According to a collision-limit estimate on PBE0-D3(BJ), the gas-phase reaction AsMe2(OEt) → AsMe2 + OEt (remark: not checked against measurements) has an upper-bound log10 k(p→∞) at 200 °C, with k in s⁻¹ of -11.3, an upper-bound log10 k(p→∞) at 300 °C, with k in s⁻¹ of -5.9 and an upper-bound log10 k(p→∞) at 400 °C, with k in s⁻¹ of -2.1. At the a collision-limit estimate on ωB97M-V//PBE0-D3(BJ) level, the gas-phase reaction PdMe2(tmeda) → PdMe(tmeda) + Me (tmeda: tetramethylethylenediamine) (remark: not checked against measurements) shows an upper-bound log10 k(p→∞) at 200 °C, with k in s⁻¹ of -8.5, an upper-bound log10 k(p→∞) at 300 °C, with k in s⁻¹ of -3.6 and an upper-bound log10 k(p→∞) at 400 °C, with k in s⁻¹ of -0.2.